Task: estimate the r2SCAN with a full core hole result for an O atom (neighbours Zn at 1.95 Å (which has 4 O), In at 2.01 Å (4 O), In at 2.09 Å (5 O)) in amorphous InGaZnO4 (cooled at 3 K/ps) (defect-free, quenched sample 2, 1 eV broadening, energy scale calibrated to ZnO's measured peak) (remark: such values missed their lab check; a learned potential made the glass).
Answer: oxygen K-edge XAS onset (0.25 Mb cross-section threshold) 530.99 eV, centre of gravity of the oxygen K-edge X-ray absorption spectrum over 528–548 eV 538.20 eV, X-ray absorption peak energy E_p (O K edge, 1st of 2 peaks) 532.6 eV and O K-edge photoabsorption peak location (no. 2 of 2) 539.0 eV

Q: What does LAK with a full core hole on r2SCAN geometries give for an O atom (neighbours In at 2.04 Å (which has 5 O), In at 2.07 Å (5 O), In at 2.08 Å (5 O)) in amorphous In-Ga-Zn-O (In:Ga:Zn = 3:1:2) (quenched structure 3, no defects, broadening of 1 eV, energy axis shifted so the ZnO peak matches experiment) (remark: such values missed their lab check; a learned potential made the glass)?
A: The oxygen K-edge XAS onset (0.25 Mb cross-section threshold) is 531.49 eV, the centre of gravity of the oxygen K-edge X-ray absorption spectrum over 528–548 eV is 538.46 eV, the X-ray absorption peak energy E_p (O K edge, 1st of 2 peaks) is 533.3 eV and the O K-edge photoabsorption peak location (no. 2 of 2) is 546.7 eV.

Task: estimate the r2SCAN with half a core hole result for an O atom (neighbours In at 2.09 Å (which has 6 O), In at 2.13 Å (5 O), In at 2.13 Å (5 O)) in amorphous In-Ga-O with In:Ga = 3:1 (quench 1, defect-free, rearranged to lower energy, 1 eV broadening, energies calibrated to expt. ZnO peak) (remark: such values missed their lab check; a learned potential made the glass).
Answer: oxygen K-edge XAS onset (0.25 Mb cross-section threshold) 530.91 eV, centre of gravity of the oxygen K-edge X-ray absorption spectrum over 528–548 eV 538.21 eV, X-ray absorption peak energy E_p (O K edge, 1st of 4 peaks) 533.3 eV, O K-edge photoabsorption peak location (no. 2 of 4) 538.6 eV, energy position of peak 3 of 4 in the O K-edge absorption spectrum 541.7 eV and location of the 4th of 4 maxima in the O K-edge absorption cross-section 543.7 eV

Task: estimate the r2SCAN with half a core hole result for an O atom (of a hydroxyl; neighbours Zn at 2.08 Å (which has 5 O), Zn at 2.15 Å (5 O), In at 2.32 Å (6 O); H at 0.966 Å; 0.97 Å from the defect) at interstitial H (charge +1; as a hydroxyl; nearest metals Zn at 2.5 Å, Zn at 2.5 Å, Zn at 2.5 Å, In at 2.6 Å and Zn at 3.1 Å) in amorphous In-Ga-Zn-O (In:Ga:Zn = 1:3:6) (broadening of 1 eV, energy axis shifted so the ZnO peak matches experiment) (remark: such values missed their lab check; a learned potential made the glass).
Answer: oxygen K-edge XAS onset (0.25 Mb cross-section threshold) 533.25 eV, centre of gravity of the oxygen K-edge X-ray absorption spectrum over 528–548 eV 540.12 eV, X-ray absorption peak energy E_p (O K edge, 1st of 3 peaks) 535.5 eV, O K-edge photoabsorption peak location (no. 2 of 3) 539.2 eV and energy position of peak 3 of 3 in the O K-edge absorption spectrum 544.3 eV

Task: estimate the r2SCAN with a full core hole result for an O atom (neighbours In at 2.13 Å (which has 5 O), Ga at 2.16 Å (5 O), In at 2.22 Å (5 O), In at 2.27 Å (5 O)) in amorphous In-Ga-Zn oxide (In:Ga:Zn = 3:1:1) (defect-free, quenched sample 2, 1 eV broadening, energy scale calibrated to ZnO's measured peak) (remark: such values missed their lab check; a learned potential made the glass).
Answer: oxygen K-edge XAS onset (0.25 Mb cross-section threshold) 531.38 eV, centre of gravity of the oxygen K-edge X-ray absorption spectrum over 528–548 eV 538.14 eV, X-ray absorption peak energy E_p (O K edge, 1st of 4 peaks) 533.4 eV, O K-edge photoabsorption peak location (no. 2 of 4) 536.7 eV, energy position of peak 3 of 4 in the O K-edge absorption spectrum 539.1 eV and location of the 4th of 4 maxima in the O K-edge absorption cross-section 545.5 eV

Q: What does LAK with a full core hole on r2SCAN geometries give for an O atom (neighbours Zn at 1.94 Å (which has 4 O), Zn at 1.99 Å (4 O), Zn at 2.00 Å (4 O), Zn at 2.22 Å (5 O)) in amorphous In-Zn-O with In:Zn = 1:3 (quenched structure 2, no defects, broadening of 1 eV, energy axis shifted so the ZnO peak matches experiment) (remark: such values missed their lab check; a learned potential made the glass)?
A: The oxygen K-edge XAS onset (0.25 Mb cross-section threshold) is 531.85 eV, the centre of gravity of the oxygen K-edge X-ray absorption spectrum over 528–548 eV is 538.28 eV, the X-ray absorption peak energy E_p (O K edge, 1st of 3 peaks) is 534.0 eV, the O K-edge photoabsorption peak location (no. 2 of 3) is 541.7 eV and the energy position of peak 3 of 3 in the O K-edge absorption spectrum is 543.8 eV.

Task: estimate the LAK with a full core hole on r2SCAN geometries result for an O atom (neighbours In at 2.05 Å (which has 5 O), In at 2.09 Å (6 O), In at 2.09 Å (6 O)) in amorphous In-Ga-O with In:Ga = 1:1 (quench 2, defect-free, rearranged to lower energy, 1 eV broadening, energies calibrated to expt. ZnO peak) (remark: such values missed their lab check; a learned potential made the glass).
Answer: oxygen K-edge XAS onset (0.25 Mb cross-section threshold) 531.23 eV, centre of gravity of the oxygen K-edge X-ray absorption spectrum over 528–548 eV 538.24 eV, X-ray absorption peak energy E_p (O K edge, 1st of 3 peaks) 533.2 eV, O K-edge photoabsorption peak location (no. 2 of 3) 537.1 eV and energy position of peak 3 of 3 in the O K-edge absorption spectrum 539.9 eV

Task: estimate the r2SCAN with half a core hole result for an O atom (of a hydroxyl; neighbours In at 2.21 Å (which has 6 O), In at 2.25 Å (5 O), In at 2.37 Å (6 O); H at 1.000 Å; 1.0 Å from the defect) at interstitial H (charge +1; as a hydroxyl; nearest metals Zn at 2.3 Å, In at 2.6 Å, In at 2.7 Å, In at 2.8 Å and In at 2.9 Å) in amorphous In-Ga-Zn-O (In:Ga:Zn = 5:1:3) (broadening of 1 eV, energy axis shifted so the ZnO peak matches experiment) (remark: such values missed their lab check; a learned potential made the glass).
Answer: oxygen K-edge XAS onset (0.25 Mb cross-section threshold) 532.71 eV, centre of gravity of the oxygen K-edge X-ray absorption spectrum over 528–548 eV 540.06 eV, X-ray absorption peak energy E_p (O K edge, 1st of 3 peaks) 534.0 eV, O K-edge photoabsorption peak location (no. 2 of 3) 536.5 eV and energy position of peak 3 of 3 in the O K-edge absorption spectrum 540.5 eV

Q: What does r2SCAN with a full core hole give for an O atom (neighbours Zn at 2.04 Å (which has 4 O), In at 2.07 Å (5 O), In at 2.14 Å (5 O), In at 2.28 Å (6 O)) in amorphous In-Zn oxide (In:Zn = 1:1) (defect-free, quenched sample 3, 1 eV broadening, energy scale calibrated to ZnO's measured peak) (remark: such values missed their lab check; a learned potential made the glass)?
A: The oxygen K-edge XAS onset (0.25 Mb cross-section threshold) is 531.75 eV, the centre of gravity of the oxygen K-edge X-ray absorption spectrum over 528–548 eV is 538.24 eV, the X-ray absorption peak energy E_p (O K edge, 1st of 2 peaks) is 534.1 eV and the O K-edge photoabsorption peak location (no. 2 of 2) is 538.2 eV.

Q: What does LAK with a full core hole on r2SCAN geometries give for an O atom (neighbours Ga at 1.82 Å (which has 4 O), Zn at 2.01 Å (5 O), In at 2.03 Å (5 O)) in amorphous In-Ga-Zn-O (In:Ga:Zn = 4:2:3) (quenched structure 4, no defects, broadening of 1 eV, energy axis shifted so the ZnO peak matches experiment) (remark: such values missed their lab check; a learned potential made the glass)?
A: The oxygen K-edge XAS onset (0.25 Mb cross-section threshold) is 531.58 eV, the centre of gravity of the oxygen K-edge X-ray absorption spectrum over 528–548 eV is 538.58 eV, the X-ray absorption peak energy E_p (O K edge, 1st of 2 peaks) is 534.8 eV and the O K-edge photoabsorption peak location (no. 2 of 2) is 542.6 eV.

Task: estimate the r2SCAN with half a core hole result for an O atom (neighbours Zn at 1.94 Å (which has 3 O), In at 2.09 Å (6 O), In at 2.16 Å (6 O); 3.1 Å from the defect) at an O vacancy (charge 0; the missing O was bonded to 1 In, 1 Ga and 1 Zn; nearest metals Zn at 1.5 Å, Ga at 1.7 Å, In at 2.7 Å, Zn at 3.2 Å and Zn at 3.4 Å) in amorphous In-Ga-Zn-O (In:Ga:Zn = 5:1:6) (broadening of 1 eV, energy axis shifted so the ZnO peak matches experiment) (remark: such values missed their lab check; a learned potential made the glass; it may ionize in a larger cell).
Answer: oxygen K-edge XAS onset (0.25 Mb cross-section threshold) 531.15 eV, centre of gravity of the oxygen K-edge X-ray absorption spectrum over 528–548 eV 538.34 eV, X-ray absorption peak energy E_p (O K edge, 1st of 4 peaks) 532.8 eV, O K-edge photoabsorption peak location (no. 2 of 4) 534.3 eV, energy position of peak 3 of 4 in the O K-edge absorption spectrum 538.1 eV and location of the 4th of 4 maxima in the O K-edge absorption cross-section 544.0 eV

Task: estimate the r2SCAN with a full core hole result for an O atom (neighbours Ga at 1.83 Å (which has 4 O), Ga at 1.83 Å (4 O), In at 2.14 Å (6 O)) in amorphous In-Ga-Zn-O (In:Ga:Zn = 2:1:2) (quenched structure 3, no defects, broadening of 1 eV, energy axis shifted so the ZnO peak matches experiment) (remark: such values missed their lab check; a learned potential made the glass).
Answer: oxygen K-edge XAS onset (0.25 Mb cross-section threshold) 532.82 eV, centre of gravity of the oxygen K-edge X-ray absorption spectrum over 528–548 eV 538.89 eV and O K-edge NEXAFS peak energy (sole peak) 537.8 eV

Q: What does r2SCAN with a full core hole give for an O atom (neighbours In at 2.06 Å (which has 5 O), In at 2.06 Å (5 O), In at 2.11 Å (5 O)) in amorphous In-Ga-Zn-O (In:Ga:Zn = 1:2:1) (quenched structure 1, no defects, broadening of 1 eV, energy axis shifted so the ZnO peak matches experiment) (remark: such values missed their lab check; a learned potential made the glass)?
A: The oxygen K-edge XAS onset (0.25 Mb cross-section threshold) is 531.39 eV, the centre of gravity of the oxygen K-edge X-ray absorption spectrum over 528–548 eV is 538.30 eV, the X-ray absorption peak energy E_p (O K edge, 1st of 4 peaks) is 532.6 eV, the O K-edge photoabsorption peak location (no. 2 of 4) is 534.9 eV, the energy position of peak 3 of 4 in the O K-edge absorption spectrum is 536.9 eV and the location of the 4th of 4 maxima in the O K-edge absorption cross-section is 541.1 eV.

Task: estimate the r2SCAN with half a core hole result for an O atom (neighbours Zn at 1.93 Å (which has 4 O), Zn at 2.01 Å (4 O), Zn at 2.03 Å (4 O), In at 2.11 Å (5 O)) in amorphous In-Ga-Zn-O (In:Ga:Zn = 1:1:2) (quenched structure 2, no defects, broadening of 1 eV, energy axis shifted so the ZnO peak matches experiment) (remark: such values missed their lab check; a learned potential made the glass).
Answer: oxygen K-edge XAS onset (0.25 Mb cross-section threshold) 532.12 eV, centre of gravity of the oxygen K-edge X-ray absorption spectrum over 528–548 eV 538.78 eV, X-ray absorption peak energy E_p (O K edge, 1st of 3 peaks) 535.2 eV, O K-edge photoabsorption peak location (no. 2 of 3) 537.6 eV and energy position of peak 3 of 3 in the O K-edge absorption spectrum 544.7 eV

Task: estimate the LAK with a full core hole on r2SCAN geometries result for an O atom (neighbours Zn at 1.89 Å (which has 4 O), Zn at 1.92 Å (4 O), Zn at 2.03 Å (4 O), Ga at 2.07 Å (5 O)) in amorphous In-Ga-Zn-O (In:Ga:Zn = 1:3:2) (quenched structure 4, no defects, broadening of 1 eV, energy axis shifted so the ZnO peak matches experiment) (remark: such values missed their lab check; a learned potential made the glass).
Answer: oxygen K-edge XAS onset (0.25 Mb cross-section threshold) 532.33 eV, centre of gravity of the oxygen K-edge X-ray absorption spectrum over 528–548 eV 539.05 eV, X-ray absorption peak energy E_p (O K edge, 1st of 3 peaks) 534.2 eV, O K-edge photoabsorption peak location (no. 2 of 3) 539.5 eV and energy position of peak 3 of 3 in the O K-edge absorption spectrum 541.0 eV

Q: What does r2SCAN with a full core hole give for an O atom (neighbours Ga at 1.91 Å (which has 4 O), Ga at 1.91 Å (4 O), Zn at 2.08 Å (4 O), In at 2.31 Å (5 O)) in amorphous In-Ga-Zn oxide (In:Ga:Zn = 1:1:4) (defect-free, quenched sample 2, 1 eV broadening, energy scale calibrated to ZnO's measured peak) (remark: such values missed their lab check; a learned potential made the glass)?
A: The oxygen K-edge XAS onset (0.25 Mb cross-section threshold) is 532.89 eV, the centre of gravity of the oxygen K-edge X-ray absorption spectrum over 528–548 eV is 538.41 eV and the O K-edge NEXAFS peak energy (sole peak) is 535.7 eV.

Task: estimate the r2SCAN with half a core hole result for an O atom (neighbours Ga at 1.83 Å (which has 4 O), Ga at 1.87 Å (5 O), Ga at 2.19 Å (5 O)) in amorphous Ga2O3 (quenched structure 3, no defects, broadening of 1 eV, energy axis shifted so the ZnO peak matches experiment) (remark: such values missed their lab check; a learned potential made the glass).
Answer: oxygen K-edge XAS onset (0.25 Mb cross-section threshold) 532.26 eV, centre of gravity of the oxygen K-edge X-ray absorption spectrum over 528–548 eV 539.22 eV, X-ray absorption peak energy E_p (O K edge, 1st of 5 peaks) 535.0 eV, O K-edge photoabsorption peak location (no. 2 of 5) 540.1 eV, energy position of peak 3 of 5 in the O K-edge absorption spectrum 542.3 eV and location of the 4th of 5 maxima in the O K-edge absorption cross-section 545.0 eV

Q: What does r2SCAN with half a core hole give for an O atom (neighbours Zn at 1.94 Å (which has 5 O), In at 2.10 Å (6 O), In at 2.19 Å (6 O), In at 2.27 Å (6 O)) in amorphous In-Ga-Zn-O (In:Ga:Zn = 4:1:1) (quenched structure 4, no defects, broadening of 1 eV, energy axis shifted so the ZnO peak matches experiment) (remark: such values missed their lab check; a learned potential made the glass)?
A: The oxygen K-edge XAS onset (0.25 Mb cross-section threshold) is 531.79 eV, the centre of gravity of the oxygen K-edge X-ray absorption spectrum over 528–548 eV is 538.67 eV, the X-ray absorption peak energy E_p (O K edge, 1st of 2 peaks) is 534.6 eV and the O K-edge photoabsorption peak location (no. 2 of 2) is 539.3 eV.

Q: What does LAK with a full core hole on r2SCAN geometries give for an O atom (neighbours Ga at 1.86 Å (which has 5 O), Zn at 1.87 Å (4 O), In at 2.05 Å (5 O); 2.51 Å from the defect) at an O vacancy (charge +2; the missing O was bonded to 2 In and 2 Zn; nearest metals Zn at 2.2 Å, Zn at 2.4 Å, In at 2.5 Å, In at 2.7 Å and Ga at 2.9 Å) in amorphous In-Ga-Zn-O (In:Ga:Zn = 2:1:1) (broadening of 1 eV, energy axis shifted so the ZnO peak matches experiment) (remark: such values missed their lab check; a learned potential made the glass; includes a lasting rearrangement of the glass)?
A: The oxygen K-edge XAS onset (0.25 Mb cross-section threshold) is 531.49 eV, the centre of gravity of the oxygen K-edge X-ray absorption spectrum over 528–548 eV is 538.95 eV, the X-ray absorption peak energy E_p (O K edge, 1st of 5 peaks) is 533.2 eV, the O K-edge photoabsorption peak location (no. 2 of 5) is 535.6 eV, the energy position of peak 3 of 5 in the O K-edge absorption spectrum is 537.8 eV and the location of the 4th of 5 maxima in the O K-edge absorption cross-section is 541.8 eV.

Q: What does r2SCAN with a full core hole give for an O atom (neighbours In at 2.08 Å (which has 5 O), In at 2.13 Å (5 O), In at 2.38 Å (6 O), In at 2.64 Å (6 O); 3.89 Å from the defect) at an O vacancy (charge 0; the missing O was bonded to 4 In; nearest metals In at 1.8 Å, In at 2.2 Å, In at 2.9 Å, In at 3.0 Å and In at 3.1 Å) in amorphous In2O3 (broadening of 1 eV, energy axis shifted so the ZnO peak matches experiment) (remark: such values missed their lab check; a learned potential made the glass; it may ionize in a larger cell; includes a lasting rearrangement of the glass)?
A: The oxygen K-edge XAS onset (0.25 Mb cross-section threshold) is 530.83 eV, the centre of gravity of the oxygen K-edge X-ray absorption spectrum over 528–548 eV is 538.17 eV, the X-ray absorption peak energy E_p (O K edge, 1st of 4 peaks) is 532.5 eV, the O K-edge photoabsorption peak location (no. 2 of 4) is 537.7 eV, the energy position of peak 3 of 4 in the O K-edge absorption spectrum is 540.0 eV and the location of the 4th of 4 maxima in the O K-edge absorption cross-section is 543.4 eV.